Calculated properties

tetragonal CrPt7 [#139], uniaxially strained by -1.5% along [001]
functional: PBEsol
electronic density of states near the Fermi level (within about 0.2 eV): 1.313 states/eV per atom
spin polarization near E_F: 36.65 %
highest spin magnetic moment among all atomic sites: 2.394 Bohr magnetons
uniaxial stress (tension positive): -3.262 GPa

ordered HfSe0.75Te1.25, sheet, ε_biax = +0.75% in plane
functional: PBEsol
electronic density of states near the Fermi level (within about 0.2 eV): 0.253 states/eV per atom
strain energy per atom: 0.588 meV/atom
average in-plane stress σ_2D (+ tensile, − compressive): 0.430 N/m

tetragonal TiRu5Al4 [#123], at 2.5 GPa
functional: r²SCAN
electronic density of states near the Fermi level (within about 0.2 eV): 0.704 states/eV per atom

orthorhombic Mn5Zn [#65], in the Mn5Al lattice
functional: PBEsol
electronic density of states near the Fermi level (within about 0.2 eV): 0.972 states/eV per atom
spin polarization near E_F: 53.44 %
Hill shear modulus: 76.07 GPa
isotropic Young's modulus in the Voigt–Reuss–Hill (VRH) scheme: 203.5 GPa
highest spin magnetic moment among all atomic sites: 2.533 Bohr magnetons
Poisson's ratio (Voigt–Reuss–Hill average): 0.337

tetragonal WPd2NiGe2 [#115], at 12 GPa
functional: LDA
electronic density of states near the Fermi level (within about 0.2 eV): 0.984 states/eV per atom

trigonal CoNiIn2 [#156]
functional: rSCAN
remark: doubtful: it relaxed to a cell whose proportions differ from the given one's by over 8%
electronic density of states near the Fermi level (within about 0.2 eV): 0.490 states/eV per atom
mean Fermi velocity ⟨v_F⟩: 4.258 10⁵ m/s
spin polarization near E_F: -38.82 %
highest spin magnetic moment among all atomic sites: 1.969 Bohr magnetons

tetragonal NiCuAl2 [#123], +2% (001) biaxial strain, out-of-plane dimension fixed
functional: r²SCAN
electronic density of states near the Fermi level (within about 0.2 eV): 0.235 states/eV per atom
mean Fermi velocity ⟨v_F⟩: 9.299 10⁵ m/s
strain energy per atom: 9.751 meV/atom
direction-averaged in-plane stress σ_ip (positive for tension): 6.187 GPa

tetragonal MnCo5Ga4 [#123]
functional: WC
electronic density of states near the Fermi level (within about 0.2 eV): 0.583 states/eV per atom
spin polarization near E_F: 45.30 %
highest spin magnetic moment among all atomic sites: 2.737 Bohr magnetons